First-principles data

Q: What does RPBE ΔSCF on r2SCAN+rVV10 geometries give for a surface Ta atom (bonded to H and 10 Ta; level with the adsorbate-free surface's top heavy atom; one of 4 alike) beside reacted H2S (split into S (on Ta) and 2 × H (on Ta)) on adsorbate-free Ta (110) facet (coverage 0.81 per nm²) (remark: other products may be lower)?
A: The Ta 4f7/2 BE (vs. EF, one-point calibration to experiment) is 21.90 eV and the XPS chemical shift of Ta 4f7/2 from the substrate component is 0.33 eV.

Q: What does RPBE ΔSCF on r2SCAN+rVV10 geometries give for a surface Ta atom (bonded to 5 N and H, and to C of the adsorbate; 0.6 Å below the adsorbate-free surface's top heavy atom; one of 2 alike) beside intact adsorbed AlEt3 on bare cubic TaN(100), distorted (coverage 0.65 per nm²) (remark: its lab check passed, but had no case like this; the thin slab distorts; the surface is metastable, as it has a lower form; the slab is probably too thin, so it may be 0.4 eV off; its calibration, in a metal, may not carry over)?
A: The Ta 4f7/2 BE (vs. EF, one-point calibration to experiment) is 23.74 eV.